Calculated properties

According to DFT (PBE), Br substituting for Se in HfReS2Se2 [P-6m2] (under +2.4% of biaxial strain in the (0001) plane (on the ordered crystal's own axes), 1 in 8) (remark: doubtful: it includes the strain energy of another functional's geometry) has an energy of substitution of -0.3 eV.
At the DFT (PBE) level, an O(N) center (next to 3 Al and 1 Ga) in ordered Ga0.5Al0.5N [P3m1] (site fraction 1/18) (remark: doubtful: it includes the strain energy of another functional's geometry) shows an energy of substitution of -0.6 eV.
According to DFT-LDA, a Pb(Ga) center (site 2 of 3) in Ga3InTe2Se2 [P3m1] (site fraction 1/12) (remark: doubtful: it includes the strain energy of another functional's geometry) has an energy of substitution of 1.1 eV.
According to DFT (PBEsol), a Hf(Nb) center in Mo2WNbTa2 [Cmm2] (site fraction 1/4) has an energy of substitution of 0.5 eV.
At the DFT (PBEsol) level, a La(Ca) center in CaCH2O3Cl [C2/m] (site fraction 1/4) shows an energy of substitution of -0.1 eV.
At the DFT (PBE) level, Bi substituting for Si (site 1 of 2) in ZrSi5N8 [I-4] (1 in 10) shows an energy of substitution of 5.3 eV.
At the DFT (PBEsol) level, a Ru(Mo) center in MoNb2CN2 [P-6m2] (site fraction 1/4) (remark: doubtful: it includes the strain energy of another functional's geometry) shows an energy of substitution of 3.0 eV.
At the r2SCAN meta-GGA level, a Sn(In) center in Al3GaInAs5 [R3m] (site fraction 1/4) shows an energy of substitution of 1.4 eV.
At the DFT (PBEsol) level, Pb substituting for Sc in ScPO4 [I-4] (1 in 4) (remark: doubtful: it includes the strain energy of another functional's geometry) shows an energy of substitution of 7.7 eV.
At the r2SCAN meta-GGA level, a Mo(V) center (8-fold site) in D88 pentavanadium trisilicide (site fraction 1/20) (remark: doubtful: it includes the strain energy of another functional's geometry) shows an energy of substitution of 0.8 eV.
At the r2SCAN meta-GGA level, N substituting for O in cubic Ag2O [Pn-3m] (1 in 8) shows an energy of substitution of 3.1 eV.
At the PBE+D3(BJ) level, an O(B) center in AlB2-type magnesium diboride (site fraction 1/16) (remark: doubtful: it includes the strain energy of another functional's geometry) shows an energy of substitution of -1.1 eV.
According to revTPSS, a Sn(Al) center (site 1 of 3) in alumina (Al2O3) [R-3] (site fraction 1/16) (remark: doubtful: it includes the strain energy of another functional's geometry) has an energy of substitution of 7.3 eV.
At the RPBE level, Mg substituting for Al (site 2 of 2) in InGaAl2N4 [Pm] (1 in 8) (remark: doubtful: it includes the strain energy of another functional's geometry) shows an energy of substitution of 2.4 eV.
At the DFT (PBE) level, a B(Ge) center in Si4GeC3 [P-43m] (site fraction 1/4) shows an energy of substitution of -2.0 eV.
At the rev-vdW-DF2 level, a Cl(S) center (site 1 of 2) in 3R-tungsten disulfide [R3m] (site fraction 1/32) (remark: doubtful: it includes the strain energy of another functional's geometry) shows an energy of substitution of 1.7 eV.